{"formula": "AgMgBr4", "sg": "P-1, triclinic", "xc": "r2SCAN+rVV10", "effective electron mass at 21° to the [1−10] direction [m_e]": 0.70, "me* (15° from [001]) [m_e]": 3.2, "effective electron mass at 28° to the [11−1] direction [m_e]": 19}